formula & space group & case & theory & remark & result \\
\hline
single Pt atom on freestanding pristine monolayer 1H-NbS$_2$ & - & - & rev-vdW-DF2 & the same calculation in r2SCAN+rVV10 missed its lab check & binding energy (at its deepest site, against the free atom, positive if bound) 4.40 eV; energy relative to the free atom (at the transition state for passing through) -2.17 eV; energy relative to bulk Pt (at its deepest site) 1.51 eV; energy relative to bulk Pt (at the transition state for passing through) 3.73 eV \\
single W atom on freestanding 1T-PtS$_2$ monolayer with one S vacancy in the top S layer & - & - & RPBE on r2SCAN+rVV10 geometries & the same calculation in r2SCAN+rVV10 missed its lab check; a lower state that displaces an atom of the sheet isn't counted & binding energy (at its deepest site, against the free atom, positive if bound) 5.19 eV \\
free-standing monolayer h-BN with a four-atom hole (one N and its three neighbours) whose 6 rim atoms each carry one H, plus one adsorbed Ga atom & - & - & rev-vdW-DF2 on r2SCAN+rVV10 geometries & the same calculation in r2SCAN+rVV10 missed its lab check & binding energy (at its deepest site, against the free atom, positive if bound) 0.46 eV; energy relative to the free atom (at the transition state for passing through) 0.62 eV; energy relative to an adatom on the pristine sheet (at its deepest site) -0.15 eV; energy relative to an adatom on the pristine sheet (at the transition state for passing through) 0.93 eV \\
Al & Fm$\bar{3}$m & Co_Al + O_i defect complex, supercell with 108 lattice sites & RPBE on rescaled r2SCAN geometries & not checked against measurements; takes r2SCAN's k-mesh correction, which is too large for this functional; too high if the lone guest has a lower state with a moment; may not be converged with the k-mesh & binding energy (of the most stable configuration found, positive if they attract) 0.045 eV \\
Mo & Im$\bar{3}$m & complex of substitutional Al_Mo with off-centre F_Mo, 108-site cell, d$_{pair}$ = 3.77 Å, site-to-site distance 4.46 Å, 2 host neighbors in common, CN(F–Mo) = 5 & r2SCAN meta-GGA & this method missed its lab check on indium's pairs in Cu and Ag; may include binding to the vacancy beside F; may not be converged with the k-mesh & binding energy (positive if they attract) 0.006 eV \\
one Au atom on free-standing monolayer 1H-TaS2 with one Ta vacancy & - & - & rev-vdW-DF2 & the same calculation in r2SCAN+rVV10 missed its lab check & binding energy (at its deepest site, against the free atom, positive if bound) 4.68 eV; energy relative to the free atom (at the transition state for passing through) -3.23 eV; energy relative to bulk Au (at its deepest site) -1.32 eV; energy relative to bulk Au (at the transition state for passing through) 0.13 eV; energy relative to an adatom on the pristine sheet (at its deepest site) -2.91 eV; energy relative to an adatom on the pristine sheet (at the transition state for passing through) -1.46 eV \\
single Ni adatom on freestanding monolayer graphene with a divacancy edged by 4 alternating N and O dopants & - & - & HSE06+rVV10 on r2SCAN+rVV10 geometries & the same calculation in r2SCAN+rVV10 missed its lab check & binding energy (at its deepest site, against the free atom, positive if bound) 3.92 eV; energy relative to an adatom on the pristine sheet (at its deepest site) -3.35 eV \\
Cu & Fm-3m & Ta-N pair (Ta on Cu's site and interstitial N), 108-site supercell, 4.11 Å apart, sharing 1 host neighbour, N beside 6 Cu & r2SCAN meta-GGA & not checked against measurements; may not be converged with the k-mesh & binding energy (positive if they attract) 0.033 eV \\